OH-terminated amorphous SiO$_2$ (4.1 OH nm⁻²), reaction [C2H3O2]* + Ru(tmm)(CO)3 → [C2H3O2]Ru(tmm)(CO)2* + CO (Ru(tmm)(CO)3 = tricarbonyl(trimethylenemethane)ruthenium) at a full inhibitor layer of acetic acid (bound by AcOH + OH* → C2H3O2* + H2O; 3.4 per nm²), 1.45 nm² surface unit cell, gas-phase pressure of 10 Pa / transition-state theory on optB88-vdW//r2SCAN+rVV10 (remark: not checked against measurements; an unconfirmed saddle; one patch of a glass that a learned potential made; the slab has a lower form; with estimated vibrations) / Arrhenius E$_a$ of the reaction from the adsorbed state at 250 °C: 1.75 eV / common logarithm of the forward reaction rate coefficient (per second, from the adsorbed state) at 250 °C: -4.9 / log10 of the back-reaction rate constant in s⁻¹ at 250 °C: 7.8 / log10 γ (γ = reaction probability per collision) at 250 °C: -15.9
amorphous Si3N4 with 4.3 NH2 and 4.3 NH per nm², reaction N-H* + MoOF4 → N-MoOF3* + HF at a full inhibitor layer of acetylacetone (enol) (bound by Hacac + NH2* → C5H7O2* + NH3; 3.4 per nm²), 1.16 nm² cell, gas at 10 Pa / transition-state theory on optB88-vdW//r2SCAN+rVV10 (remark: not checked against measurements; from a constrained structure, not a true saddle; its edge-sharing tetrahedra may be unusually reactive; one patch of a glass that a learned potential made; the slab has a lower form; with estimated vibrations) / Arrhenius E$_a$ of the reaction from the adsorbed state at 400 °C: 1.89 eV / common logarithm of the forward reaction rate coefficient (per second, from the adsorbed state) at 400 °C: -0.9 / log10 of the back-reaction rate constant in s⁻¹ at 400 °C: 11.3 / log10 γ (γ = reaction probability per collision) at 400 °C: -8.0
bare Ru(0001) surface, reaction Hf(NMe2)4 → C8H23HfN4* + H* (by C-H scission; Hf(NMe2)4 = tetrakis(dimethylamido)hafnium) at a full inhibitor layer of isopropanol (bound by iPrOH → C3H7O* + ½ H2; 3.8 per nm²), 1.57 nm² surface unit cell, gas-phase pressure of 10 Pa / transition-state theory on r2SCAN+rVV10 (remark: not checked against measurements; an unconfirmed saddle; the inhibitors move aside, over an unknown barrier; with estimated vibrations) / Arrhenius E$_a$ of the reaction from the adsorbed state at 250 °C: 0.92 eV / log10 of the pre-exponential factor for the reaction from the adsorbed state in s⁻¹ at 250 °C: 8.6 / common logarithm of the forward reaction rate coefficient (per second, from the adsorbed state) at 250 °C: -0.3 / log10 of the back-reaction rate constant in s⁻¹ at 250 °C: 5.0 / log10 γ (γ = reaction probability per collision) at 250 °C: -14.3
amorphous HfO2 with 6.7 OH per nm², reaction [C6H6N]* + HfCp2Cl2 → Cl* + [C6H6N]Hf(C5H5)2Cl (HfCp2Cl2 = dichlorobis(cyclopentadienyl)hafnium) at a full inhibitor layer of aniline (bound by aniline + OH* → C6H6N* + H2O; 4.2 per nm²), less one molecule per cell,, 1.19 nm² cell, gas at 10 Pa / transition-state theory on ωB97M-V//r2SCAN+rVV10 (remark: not checked against measurements; from a constrained structure, not a true saddle; one patch of a glass that a learned potential made; with estimated vibrations) / Arrhenius E$_a$ of the reaction from the adsorbed state at 250 °C: 1.96 eV / common logarithm of the forward reaction rate coefficient (per second, from the adsorbed state) at 250 °C: -5.5 / log10 of the back-reaction rate constant in s⁻¹ at 250 °C: -5.8 / log10 γ (γ = reaction probability per collision) at 250 °C: -13.6
amorphous Al2O3 with 7.2 OH per nm², reaction O-H* + AlMe2(OiPr) → O-AlMe2* + iPrOH (AlMe2(OiPr) = isopropoxodimethylaluminium) at a full inhibitor layer of acetic acid (bound by AcOH + OH* → C2H3O2* + H2O; 5.4 per nm²), 1.11 nm² cell, gas at 10 Pa / transition-state theory on HSE06-D3(BJ)//r2SCAN+rVV10 (remark: not checked against measurements; one patch of a glass that a learned potential made; the reference layer relaxed to a lower form; the slab has a lower form; with estimated vibrations) / Arrhenius E$_a$ of the reaction from the adsorbed state at 250 °C: 2.46 eV / common logarithm of the forward reaction rate coefficient (per second, from the adsorbed state) at 250 °C: -10.6 / log10 of the back-reaction rate constant in s⁻¹ at 250 °C: 7.0 / log10 γ (γ = reaction probability per collision) at 250 °C: -20.2